First-principles data

| Crystal | Symmetry | Case | Functional | Result |
|---|---|---|---|---|
| cubic SrNbO3 | - | - | DFT-PBE | mean density of states in a window of roughly ±0.4 eV centred on EF 0.252 states/eV per atom |
| Nb1 Si8 Ti1 V2 | Pmm2 | +2% isotropic strain within the (001) plane | DFT-PBE | mean density of states in a window of roughly ±0.4 eV centred on EF 0.577 states/eV per atom; strain energy per atom 10.01 meV per atom; half-trace of the in-plane stress tensor (compression negative) 5.668 GPa |